Simulation summary

Formula & Space group & System & Functional & Remark & Result & measured \\
\hline
Se3Cl2 & P21/c, no. 14 & uniaxial strain ∥ [100]: +2.4%, transverse dimensions constant & PBE+D3(BJ) & doubtful & electron effective mass 1.01 m_e & - \\
Fe2Co2PtNi & P4mm, no. 99 & (001)-plane biaxial strain: +3.6% & EAM (force field) & - & energy relative to the unstrained cell 14.85 meV/atom; mean in-plane stress, positive in tension 5.743 GPa & - \\
Mg2CrSO8 & Amm2 & - & CHGNet 0.3.0 (machine-learned potential) & - & lowest optical phonon at the zone centre (negative if imaginary) 110.0 cm⁻¹ & - \\
Cu3Ni & I4/mmm, no. 139 & uniaxial strain ∥ [100]: +2%, transverse dimensions constant & MEAM (force field) & - & energy relative to the unstrained cell 2.744 meV/atom; uniaxial stress, positive in tension 3.735 GPa & - \\
aluminum antimonate & P3121, no. 152 & (0001)-plane biaxial strain: -1.5% & PET-OMAD-S (machine-learned potential) & - & energy relative to the unstrained cell 0.838 meV/atom; mean in-plane stress, positive in tension -0.587 GPa & - \\
MgGeO2 & P4mm, no. 99 & - & GW (G₀W₀@PBE) & - & calculated band gap 2.56 eV & - \\
ordered CdSe0.75Te0.25 & Pmm2, no. 25 & - & PBEsol & doubtful & volume 29.6 Å³/atom & - \\
B2 LaAg & - & - & r2SCAN & - & density of states within about 0.2 eV of the Fermi level 0.837 states/eV per atom; mean Fermi velocity 5.341 10⁵ m/s & - \\
HfSnGe2O8 & Cmm2, no. 35 & (010)-plane biaxial strain: +2.4% & SevenNet-l3i5 (machine-learned potential) & - & energy relative to the unstrained cell 19.92 meV/atom; mean in-plane stress, positive in tension 11.26 GPa & - \\
silver gallium telluride & C2/m, no. 12 & - & r2SCAN & - & mean distance from the Ag site to its 6 nearest neighbours 2.951 Å & - \\
ordered Mg0.5Zn0.5Cl2 & I41/amd, no. 141 & - & PBE & doubtful & hole mass (harmonic mean over directions) 1.154 m_e & - \\
RbPb2I5 & I4/mcm, no. 140 & at 4 GPa & PBEsol & - & lattice constant a 8.530 Å; lattice constant c 14.30 Å; density 7.242 g/cm³; mean distance to the nearest neighbour 3.193 Å; shortest distance from I to its first shell of neighbours 3.126 Å; longest distance from I to its first shell of neighbours 3.231 Å & - \\
NbSn2S3Se3 & P3m1, no. 156 & (0001)-plane biaxial strain: -1.5% & LDA & doubtful: it includes the strain energy of another functional's geometry & energy relative to the unstrained cell 0.868 meV/atom & - \\
Mo4GaCP2 & P-3m1, no. 164 & - & PBEsol & doubtful: it includes the strain energy of another functional's geometry & formation energy -0.30 eV/atom & - \\
VNI & - & two-dimensional crystal & LDA & - & mean distance to the nearest neighbour 2.210 Å; height between the outermost atoms 7.977 Å; lattice constant a 3.168 Å; mean distance from the V site to its 3 nearest neighbours 1.908 Å & - \\
ordered CoGe0.25Si0.75 & R3, no. 146 & (10-10)-plane biaxial strain: +3% & PBEsol & - & energy relative to the unstrained cell 23.52 meV/atom; mean in-plane stress, positive in tension 10.96 GPa & - \\
Sc2In3B3N8 & Pm, no. 6 & - & PBEsol & - & mean distance from the In site to its 4 nearest neighbours 2.120 Å & - \\
ScInO3 & P63/mmc, no. 194 & under biaxial strain of +3% in the (10-10) plane, other dimensions fixed & PBEsol & doubtful & energy relative to the unstrained cell 22.39 meV/atom & - \\
orthorhombic perovskite barium plumbate & - & (001)-plane biaxial strain: +1.6% & HSE06@PBE & doubtful: the step to a band edge, which was taken from another method's bands, may not hold here & calculated smallest direct gap 0.455 eV & - \\
LiNiO6Cl & P312, no. 149 & - & PBE & - & hole mass (harmonic mean over directions) 4.253 m_e & - \\
cinnabar-type cadmium telluride & P3121, no. 152 & - & PBE & - & shear modulus (Hill average) 16.23 GPa; Young's modulus (Hill average) 42.75 GPa; energy relative to the wurtzite structure 110.4 meV/atom; Poisson's ratio (Hill average) 0.317; longitudinal speed of sound in a polycrystal 3.115 km/s; transverse speed of sound in a polycrystal 1.613 km/s & CdTe (F-43m): shear modulus = 14.2 GPa; CdTe (cubic, F-43m): Young's modulus = 36.52 GPa; CdTe (zincblende, F-43m): Poisson's ratio = 0.41, longitudinal speed of sound = 3.4 km/s (300 K), transverse speed of sound = 1.7 km/s (300 K) \\
SrZrV2O8 & C2/m, no. 12 & - & r2SCAN & - & largest spin moment on one atom 0.000 μB & - \\
TiWN2 & R-3m, no. 166 & - & PBEsol & - & volume 9.7 Å³/atom & - \\
MoCo2 & Fd-3m, no. 227 & at the lattice parameters of TaCo2 & PBE & doubtful & density of states within about 0.2 eV of the Fermi level 1.478 states/eV per atom; spin polarisation near the Fermi level -19.12 %; largest spin moment on one atom 1.451 μB & - \\
K2NiF4-type C2S & I4/mmm, no. 139 & under biaxial strain of +2% in the (110) plane, other dimensions fixed & PBEsol & - & calculated band gap 4.22 eV & - \\
Ca3FeGe2O8 & C2/c, no. 15 & - & r2SCAN & - & magnetic moment 0.29 μB/atom & - \\
RbKRhF6 & F-43m, no. 216 & +1.5% [001] uniaxial strain & PBEsol & - & density 3.805 g/cm³; mean distance to the nearest neighbour 2.157 Å; shortest distance from Rb to its first shell of neighbours 2.963 Å; longest distance from Rb to its first shell of neighbours 2.990 Å & - \\
ScInAl2As4 & P3m1 & -0.75% biaxial strain in the (0001) plane & LDA & - & calculated band gap 0.41 eV & - \\
Hg6Si2O7 & - & two-dimensional crystal, +2.4% uniaxial strain along the shortest lattice vector & PBE & - & electron affinity 3.68 eV & - \\
Ti5V2C2N5 & R3m, no. 160 & (0001)-plane biaxial strain: +3% & r2SCAN & - & density of states within about 0.4 eV of the Fermi level 0.460 states/eV per atom; energy relative to the unstrained cell 29.69 meV/atom; mean in-plane stress, positive in tension 16.40 GPa & - \\
Li3PS2Se2 & P-421m, no. 113 & Cmm2 chemical order, 29% hetero-pairs & PBE & doubtful: the cells may differ in a second way, such as a distortion that only some of them made, so their differences needn't come from the stated change & energy relative to the Fmm2 order -21.26 meV/atom & - \\
IGZO & R3m, no. 160 & under biaxial strain of +1.5% in the (0001) plane, other dimensions fixed & PBE+D3(BJ) & - & energy relative to the unstrained cell 6.173 meV/atom; mean in-plane stress, positive in tension 5.162 GPa & - \\